Crystal  System  Method  Remark  Net s spin on the atom (in its PAW sphere) [electrons]  Net p spin on the atom (in its PAW sphere) [electrons]
amorphous InGaZnO4 of low density (4.75 g/cm³)  O atom (neighbours Ga at 1.80 Å (which has 4 O), Ga at 1.92 Å (4 O), In at 2.24 Å (4 O); 1.96 Å from the defect) at an O vacancy (charge +1; the missing O was bonded to 1 In and 2 Ga; nearest metals In at 1.7 Å, Ga at 1.8 Å, Ga at 2.3 Å, Ga at 3.2 Å and Ga at 3.6 Å)  DFT-r2SCAN  a learned potential made the glass; this form is never the stable one in HSE06  0.006  0.040